PBEsol run on La₂CrO₆ in C2/c, #15 finished: enthalpy of formation = -2.88 eV per atom
MACE-MPA-0 (machine-learned potential) run on KTlI2 in R-3m finished: enthalpy of formation = -1.21 eV per atom
r²SCAN run on TiNiAg in I4mm, #107 finished: enthalpy of formation = -0.16 eV per atom
rev-vdW-DF2 run on Cd4HgTe5 in I-4m2 (remark: doubtful: it includes the strain energy of another functional's geometry) finished: enthalpy of formation = -0.32 eV per atom